LaNi2In (Pmma), r2SCAN structure, axes b < a < c by LAK + Boltzmann transport with a constant relaxation time (remark: the same calculation in r2SCAN missed its lab check on Hall coefficients for a constant mean free path) -> ordinary weak-field Hall coefficient at 295 K (negative if electron-like) (field along a) 1.89 ×10⁻¹⁰ m³/C, ordinary weak-field Hall coefficient at 295 K (negative if electron-like) (field along b) -4.91 ×10⁻¹⁰ m³/C, ordinary weak-field Hall coefficient at 295 K (negative if electron-like) (field along c) 0.093 ×10⁻¹⁰ m³/C, ordinary weak-field Hall coefficient at 295 K (negative if electron-like) (averaged over directions) -0.976 ×10⁻¹⁰ m³/C
CaPtSi (P2_13, no. 198), r2SCAN structure by r²SCAN + Boltzmann transport with a constant mean free path (remark: this method missed its lab check) -> ordinary weak-field Hall coefficient at 295 K (negative if electron-like) 9.12 ×10⁻¹⁰ m³/C
TaZn2 (P6_3/mmc, no. 194), r2SCAN structure by r²SCAN + spin-orbit coupling + Boltzmann transport with a constant relaxation time (remark: the same calculation in r2SCAN missed its lab check on Hall coefficients for a constant mean free path; the mean Hall coefficient's sign depends on the scattering that is assumed) -> ordinary weak-field Hall coefficient at 295 K (negative if electron-like) (field along a) -10.0 ×10⁻¹⁰ m³/C, ordinary weak-field Hall coefficient at 295 K (negative if electron-like) (field along c) -13.9 ×10⁻¹⁰ m³/C, ordinary weak-field Hall coefficient at 295 K (negative if electron-like) (averaged over directions) -11.3 ×10⁻¹⁰ m³/C
LuTl3 (Pm-3m), r2SCAN structure by HSE06 + Boltzmann transport with a constant relaxation time (remark: the same calculation in r2SCAN missed its lab check on Hall coefficients for a constant mean free path) -> ordinary weak-field Hall coefficient at 295 K (negative if electron-like) -2.35 ×10⁻¹⁰ m³/C
MoSi2-type AlAu2, r2SCAN structure by PBEsol + Boltzmann transport with a constant relaxation time (remark: the same calculation in r2SCAN missed its lab check on Hall coefficients for a constant mean free path; the lattice has imaginary phonons at 295 K in one or more functionals) -> ordinary weak-field Hall coefficient at 295 K (negative if electron-like) (field along a) 0.631 ×10⁻¹⁰ m³/C, ordinary weak-field Hall coefficient at 295 K (negative if electron-like) (field along c) 0.331 ×10⁻¹⁰ m³/C, ordinary weak-field Hall coefficient at 295 K (negative if electron-like) (averaged over directions) 0.531 ×10⁻¹⁰ m³/C
FeB-type hafnium monosilicide (Pnma, no. 62), axes b < c < a by r²SCAN + Boltzmann transport with electron-phonon scattering (remark: this method missed its lab check on Hall coefficients for a constant mean free path) -> ordinary weak-field Hall coefficient at 295 K (negative if electron-like) (field along a) -15.7 ×10⁻¹⁰ m³/C, ordinary weak-field Hall coefficient at 295 K (negative if electron-like) (field along b) -28.2 ×10⁻¹⁰ m³/C, ordinary weak-field Hall coefficient at 295 K (negative if electron-like) (field along c) -7.16 ×10⁻¹⁰ m³/C, ordinary weak-field Hall coefficient at 295 K (negative if electron-like) (averaged over directions) -17.0 ×10⁻¹⁰ m³/C, phonon-limited Hall mobility at 295 K (from the means over directions) 96 cm²/(V s)
GaPdSc (Pnma, no. 62), r2SCAN structure, axes b < a < c by HSE06 + Boltzmann transport with a constant relaxation time (remark: the same calculation in r2SCAN missed its lab check on Hall coefficients for a constant mean free path; a component's sign depends on the scattering that is assumed; so anisotropic that a polycrystal's value can lie far from the mean) -> ordinary weak-field Hall coefficient at 295 K (negative if electron-like) (field along a) 5.50 ×10⁻¹⁰ m³/C, ordinary weak-field Hall coefficient at 295 K (negative if electron-like) (field along b) 1.17 ×10⁻¹⁰ m³/C, ordinary weak-field Hall coefficient at 295 K (negative if electron-like) (field along c) 1.08 ×10⁻¹⁰ m³/C, ordinary weak-field Hall coefficient at 295 K (negative if electron-like) (averaged over directions) 2.58 ×10⁻¹⁰ m³/C
AuTlSb (Pna21), r2SCAN structure, axes c < a < b by r²SCAN + spin-orbit coupling + Boltzmann transport with a constant mean free path (remark: the same calculation in r2SCAN missed its lab check; without dispersion, so weakly bound layers or chains may lie too far apart; so anisotropic that a polycrystal's value can lie far from the mean) -> ordinary weak-field Hall coefficient at 295 K (negative if electron-like) (field along a) 28.4 ×10⁻¹⁰ m³/C, ordinary weak-field Hall coefficient at 295 K (negative if electron-like) (field along b) 12.2 ×10⁻¹⁰ m³/C, ordinary weak-field Hall coefficient at 295 K (negative if electron-like) (field along c) 19.8 ×10⁻¹⁰ m³/C, ordinary weak-field Hall coefficient at 295 K (negative if electron-like) (averaged over directions) 20.2 ×10⁻¹⁰ m³/C
Lu2NiSn6 (Cmmm, no. 65), r2SCAN structure, axes a < c < b by r²SCAN + Boltzmann transport with a constant relaxation time (remark: this method missed its lab check on Hall coefficients for a constant mean free path; a component's sign depends on the scattering that is assumed; so anisotropic that a polycrystal's value can lie far from the mean) -> ordinary weak-field Hall coefficient at 295 K (negative if electron-like) (field along a) 2.09 ×10⁻¹⁰ m³/C, ordinary weak-field Hall coefficient at 295 K (negative if electron-like) (field along b) -0.074 ×10⁻¹⁰ m³/C, ordinary weak-field Hall coefficient at 295 K (negative if electron-like) (field along c) 0.198 ×10⁻¹⁰ m³/C, ordinary weak-field Hall coefficient at 295 K (negative if electron-like) (averaged over directions) 0.737 ×10⁻¹⁰ m³/C
Al4Pt13Y6 (Im-3m, no. 229), r2SCAN structure by HSE06 + Boltzmann transport with a constant relaxation time (remark: the same calculation in r2SCAN missed its lab check on Hall coefficients for a constant mean free path) -> ordinary weak-field Hall coefficient at 295 K (negative if electron-like) -2.57 ×10⁻¹⁰ m³/C
alpha-titanium aluminium carbide 312, r2SCAN structure by r²SCAN + Boltzmann transport with a constant mean free path (remark: this method missed its lab check; so anisotropic that a polycrystal's value can lie far from the mean) -> ordinary weak-field Hall coefficient at 295 K (negative if electron-like) (field along a) 4.06 ×10⁻¹⁰ m³/C, ordinary weak-field Hall coefficient at 295 K (negative if electron-like) (field along c) 3.39 ×10⁻¹⁰ m³/C, ordinary weak-field Hall coefficient at 295 K (negative if electron-like) (averaged over directions) 3.84 ×10⁻¹⁰ m³/C
D022 titanium trialuminide, r2SCAN structure by PBEsol + Boltzmann transport with a constant mean free path (remark: the same calculation in r2SCAN missed its lab check; a component's sign depends on the scattering that is assumed) -> ordinary weak-field Hall coefficient at 295 K (negative if electron-like) (field along a) 2.08 ×10⁻¹⁰ m³/C, ordinary weak-field Hall coefficient at 295 K (negative if electron-like) (field along c) 2.49 ×10⁻¹⁰ m³/C, ordinary weak-field Hall coefficient at 295 K (negative if electron-like) (averaged over directions) 2.22 ×10⁻¹⁰ m³/C
LaPd2Ga2 (P4/nmm), r2SCAN structure by r²SCAN + Boltzmann transport with a constant relaxation time (remark: this method missed its lab check on Hall coefficients for a constant mean free path; a lower, magnetic state may exist; the mean Hall coefficient's sign depends on the scattering that is assumed; so anisotropic that a polycrystal's value can lie far from the mean) -> ordinary weak-field Hall coefficient at 295 K (negative if electron-like) (field along a) -0.087 ×10⁻¹⁰ m³/C, ordinary weak-field Hall coefficient at 295 K (negative if electron-like) (field along c) 0.950 ×10⁻¹⁰ m³/C, ordinary weak-field Hall coefficient at 295 K (negative if electron-like) (averaged over directions) 0.259 ×10⁻¹⁰ m³/C
BiIn2 (P6_3/mmc, no. 194), r2SCAN structure by r²SCAN + Boltzmann transport with a constant relaxation time (remark: this method missed its lab check on Hall coefficients for a constant mean free path; without dispersion, so weakly bound layers or chains may lie too far apart; a component's sign depends on the scattering that is assumed) -> ordinary weak-field Hall coefficient at 295 K (negative if electron-like) (field along a) -3.38 ×10⁻¹⁰ m³/C, ordinary weak-field Hall coefficient at 295 K (negative if electron-like) (field along c) 0.767 ×10⁻¹⁰ m³/C, ordinary weak-field Hall coefficient at 295 K (negative if electron-like) (averaged over directions) -2.00 ×10⁻¹⁰ m³/C
Au2Nb (P6/mmm, no. 191), r2SCAN structure by LAK + Boltzmann transport with a constant relaxation time (remark: the same calculation in r2SCAN missed its lab check on Hall coefficients for a constant mean free path; the lattice has imaginary phonons at 295 K in one or more functionals; a component's sign depends on the scattering that is assumed; so anisotropic that a polycrystal's value can lie far from the mean) -> ordinary weak-field Hall coefficient at 295 K (negative if electron-like) (field along a) 0.698 ×10⁻¹⁰ m³/C, ordinary weak-field Hall coefficient at 295 K (negative if electron-like) (field along c) 18.4 ×10⁻¹⁰ m³/C, ordinary weak-field Hall coefficient at 295 K (negative if electron-like) (averaged over directions) 6.60 ×10⁻¹⁰ m³/C
AsLaNNi2 (Cmcm, no. 63), r2SCAN structure, axes a < c < b by LAK + Boltzmann transport with a constant mean free path (remark: the same calculation in r2SCAN missed its lab check; a component's sign depends on the scattering that is assumed) -> ordinary weak-field Hall coefficient at 295 K (negative if electron-like) (field along a) 1.30 ×10⁻¹⁰ m³/C, ordinary weak-field Hall coefficient at 295 K (negative if electron-like) (field along b) -0.302 ×10⁻¹⁰ m³/C, ordinary weak-field Hall coefficient at 295 K (negative if electron-like) (field along c) -0.849 ×10⁻¹⁰ m³/C, ordinary weak-field Hall coefficient at 295 K (negative if electron-like) (averaged over directions) 0.050 ×10⁻¹⁰ m³/C
Zr3NiO (Cmcm), r2SCAN structure, axes a < c < b by LAK + Boltzmann transport with a constant relaxation time (remark: the same calculation in r2SCAN missed its lab check on Hall coefficients for a constant mean free path; a component's sign depends on the scattering that is assumed) -> ordinary weak-field Hall coefficient at 295 K (negative if electron-like) (field along a) -1.26 ×10⁻¹⁰ m³/C, ordinary weak-field Hall coefficient at 295 K (negative if electron-like) (field along b) -1.53 ×10⁻¹⁰ m³/C, ordinary weak-field Hall coefficient at 295 K (negative if electron-like) (field along c) -1.18 ×10⁻¹⁰ m³/C, ordinary weak-field Hall coefficient at 295 K (negative if electron-like) (averaged over directions) -1.32 ×10⁻¹⁰ m³/C
Bi3In4Pb (I4/mcm, no. 140), r2SCAN structure by HSE06 + Boltzmann transport with a constant relaxation time (remark: the same calculation in r2SCAN missed its lab check on Hall coefficients for a constant mean free path; without dispersion, so weakly bound layers or chains may lie too far apart; so anisotropic that a polycrystal's value can lie far from the mean) -> ordinary weak-field Hall coefficient at 295 K (negative if electron-like) (field along a) 12.4 ×10⁻¹⁰ m³/C, ordinary weak-field Hall coefficient at 295 K (negative if electron-like) (field along c) 6.11 ×10⁻¹⁰ m³/C, ordinary weak-field Hall coefficient at 295 K (negative if electron-like) (averaged over directions) 10.3 ×10⁻¹⁰ m³/C
Ge4Lu3 (Cmcm, no. 63), r2SCAN structure, axes a < b < c by LAK + Boltzmann transport with a constant mean free path (remark: the same calculation in r2SCAN missed its lab check) -> ordinary weak-field Hall coefficient at 295 K (negative if electron-like) (field along a) 1.88 ×10⁻¹⁰ m³/C, ordinary weak-field Hall coefficient at 295 K (negative if electron-like) (field along b) 10.1 ×10⁻¹⁰ m³/C, ordinary weak-field Hall coefficient at 295 K (negative if electron-like) (field along c) 5.87 ×10⁻¹⁰ m³/C, ordinary weak-field Hall coefficient at 295 K (negative if electron-like) (averaged over directions) 5.96 ×10⁻¹⁰ m³/C
dizirconium silicide (I4/mcm, no. 140), r2SCAN structure by HSE06 + Boltzmann transport with a constant mean free path (remark: the same calculation in r2SCAN missed its lab check; a component's sign depends on the scattering that is assumed; so anisotropic that a polycrystal's value can lie far from the mean) -> ordinary weak-field Hall coefficient at 295 K (negative if electron-like) (field along a) -0.408 ×10⁻¹⁰ m³/C, ordinary weak-field Hall coefficient at 295 K (negative if electron-like) (field along c) 10.9 ×10⁻¹⁰ m³/C, ordinary weak-field Hall coefficient at 295 K (negative if electron-like) (averaged over directions) 3.36 ×10⁻¹⁰ m³/C
pyrite-type rhodium diselenide, r2SCAN structure by HSE06 + Boltzmann transport with a constant mean free path (remark: the same calculation in r2SCAN missed its lab check) -> ordinary weak-field Hall coefficient at 295 K (negative if electron-like) -2.32 ×10⁻¹⁰ m³/C
CuGe2La (Cmcm, no. 63), r2SCAN structure, axes c < a < b by LAK + Boltzmann transport with a constant mean free path (remark: the same calculation in r2SCAN missed its lab check; the mean Hall coefficient's sign depends on the scattering that is assumed; so anisotropic that a polycrystal's value can lie far from the mean) -> ordinary weak-field Hall coefficient at 295 K (negative if electron-like) (field along a) 1.16 ×10⁻¹⁰ m³/C, ordinary weak-field Hall coefficient at 295 K (negative if electron-like) (field along b) -1.75 ×10⁻¹⁰ m³/C, ordinary weak-field Hall coefficient at 295 K (negative if electron-like) (field along c) -0.499 ×10⁻¹⁰ m³/C, ordinary weak-field Hall coefficient at 295 K (negative if electron-like) (averaged over directions) -0.365 ×10⁻¹⁰ m³/C
B3Cr5 (I4/mcm, no. 140), r2SCAN structure by PBEsol + Boltzmann transport with a constant mean free path (remark: the same calculation in r2SCAN missed its lab check) -> ordinary weak-field Hall coefficient at 295 K (negative if electron-like) (field along a) -0.769 ×10⁻¹⁰ m³/C, ordinary weak-field Hall coefficient at 295 K (negative if electron-like) (field along c) -2.23 ×10⁻¹⁰ m³/C, ordinary weak-field Hall coefficient at 295 K (negative if electron-like) (averaged over directions) -1.25 ×10⁻¹⁰ m³/C
PPtY (P-6m2, no. 187), r2SCAN structure by r²SCAN + spin-orbit coupling + Boltzmann transport with a constant relaxation time (remark: the same calculation in r2SCAN missed its lab check on Hall coefficients for a constant mean free path; a component's sign depends on the scattering that is assumed) -> ordinary weak-field Hall coefficient at 295 K (negative if electron-like) (field along a) -0.150 ×10⁻¹⁰ m³/C, ordinary weak-field Hall coefficient at 295 K (negative if electron-like) (field along c) 13.0 ×10⁻¹⁰ m³/C, ordinary weak-field Hall coefficient at 295 K (negative if electron-like) (averaged over directions) 4.22 ×10⁻¹⁰ m³/C
W3Ni2N (P4132), r2SCAN structure by HSE06 + Boltzmann transport with a constant relaxation time (remark: the same calculation in r2SCAN missed its lab check on Hall coefficients for a constant mean free path) -> ordinary weak-field Hall coefficient at 295 K (negative if electron-like) 5.24 ×10⁻¹⁰ m³/C
L12 YPt3 (Pm-3m), r2SCAN structure by HSE06 + Boltzmann transport with a constant mean free path (remark: the same calculation in r2SCAN missed its lab check) -> ordinary weak-field Hall coefficient at 295 K (negative if electron-like) 2.71 ×10⁻¹⁰ m³/C
CaPt5 (P6/mmm, no. 191), r2SCAN structure by PBEsol + Boltzmann transport with a constant mean free path (remark: the same calculation in r2SCAN missed its lab check; the mean Hall coefficient's sign depends on the scattering that is assumed) -> ordinary weak-field Hall coefficient at 295 K (negative if electron-like) (field along a) -2.02 ×10⁻¹⁰ m³/C, ordinary weak-field Hall coefficient at 295 K (negative if electron-like) (field along c) -0.649 ×10⁻¹⁰ m³/C, ordinary weak-field Hall coefficient at 295 K (negative if electron-like) (averaged over directions) -1.56 ×10⁻¹⁰ m³/C
Chevrel phase InMo6Se8 (R-3, no. 148), r2SCAN structure by HSE06 + Boltzmann transport with a constant mean free path (remark: the same calculation in r2SCAN missed its lab check; a component's sign depends on the scattering that is assumed) -> ordinary weak-field Hall coefficient at 295 K (negative if electron-like) (field along a) 6.81 ×10⁻¹⁰ m³/C, ordinary weak-field Hall coefficient at 295 K (negative if electron-like) (field along c) -3.17 ×10⁻¹⁰ m³/C, ordinary weak-field Hall coefficient at 295 K (negative if electron-like) (averaged over directions) 3.48 ×10⁻¹⁰ m³/C
Hf2PdSb3 (P-4m2, no. 115), r2SCAN structure by HSE06 + Boltzmann transport with a constant relaxation time (remark: the same calculation in r2SCAN missed its lab check on Hall coefficients for a constant mean free path; so anisotropic that a polycrystal's value can lie far from the mean) -> ordinary weak-field Hall coefficient at 295 K (negative if electron-like) (field along a) 5.44 ×10⁻¹⁰ m³/C, ordinary weak-field Hall coefficient at 295 K (negative if electron-like) (field along c) -0.938 ×10⁻¹⁰ m³/C, ordinary weak-field Hall coefficient at 295 K (negative if electron-like) (averaged over directions) 3.31 ×10⁻¹⁰ m³/C
quicksilver (P6/mmm, no. 191), r2SCAN structure by LAK + Boltzmann transport with a constant relaxation time (remark: the same calculation in r2SCAN missed its lab check on Hall coefficients for a constant mean free path; the lattice has imaginary phonons at 295 K in one or more functionals) -> ordinary weak-field Hall coefficient at 295 K (negative if electron-like) (field along a) -4.86 ×10⁻¹⁰ m³/C, ordinary weak-field Hall coefficient at 295 K (negative if electron-like) (field along c) -8.03 ×10⁻¹⁰ m³/C, ordinary weak-field Hall coefficient at 295 K (negative if electron-like) (averaged over directions) -5.92 ×10⁻¹⁰ m³/C
CaAuCd (Pnma), r2SCAN structure, axes b < a < c by r²SCAN + spin-orbit coupling + Boltzmann transport with a constant mean free path (remark: the same calculation in r2SCAN missed its lab check; a component's sign depends on the scattering that is assumed) -> ordinary weak-field Hall coefficient at 295 K (negative if electron-like) (field along a) 3.13 ×10⁻¹⁰ m³/C, ordinary weak-field Hall coefficient at 295 K (negative if electron-like) (field along b) -2.19 ×10⁻¹⁰ m³/C, ordinary weak-field Hall coefficient at 295 K (negative if electron-like) (field along c) 2.75 ×10⁻¹⁰ m³/C, ordinary weak-field Hall coefficient at 295 K (negative if electron-like) (averaged over directions) 1.23 ×10⁻¹⁰ m³/C
half-Heusler magnesium silver antimonide, r2SCAN structure by HSE06 + Boltzmann transport with a constant mean free path (remark: the same calculation in r2SCAN missed its lab check; without dispersion, so weakly bound layers or chains may lie too far apart; the mean Hall coefficient's sign depends on the scattering that is assumed) -> ordinary weak-field Hall coefficient at 295 K (negative if electron-like) 1.08 ×10⁻¹⁰ m³/C